Computed values

With DFT-r2SCAN, we obtain for MgMn6GaGe5 (Cm) a mean Bader basin volume (Mg) of 6.3 Å³, a mean Bader basin volume (Mn) of 12.4 Å³, a mean Bader basin volume (Ga) of 18.0 Å³ and a mean Bader basin volume (Ge) of 19.5 Å³.
Calculations on orthorhombic FeV₂B₂ (Immm) with DFT-r2SCAN yield a permittivity at 633 nm (ε1) of 1.3 and a permittivity at 633 nm (ε2) of 23.
With DFT-r2SCAN, we obtain for CuSO4 (C2/c) a net magnetic moment of 0.00 μB per atom.
With DFT-r2SCAN, we obtain for tetragonal Ru₄VSc₃ (P4/mmm) a plasma frequency of 5.37 eV, a rms Fermi velocity of 6.62 ×10⁵ m/s, a resistivity times mean free path of 12.0 ×10⁻¹⁶ Ω m², a lowest plasma frequency of 3.99 eV, a highest plasma frequency of 5.95 eV and a resistivity times mean free path along best axis of 9.71 ×10⁻¹⁶ Ω m².